Simulation summary

At the hybrid DFT (HSE06) level, an As–B defect pair (AsSi–BSi) in α-quartz silica (space group P3_221) (charge +1, spin 1/2, about C1 symmetry, nucleus: O with 2 Si at 1.61 to 1.63 Å, 4.72 Å from the atom with the most spin) (remark: HSE06, which gave the structure, may spread the hole too far) shows a p-projected spin magnetization within the atom's PAW sphere of 0.009 electrons.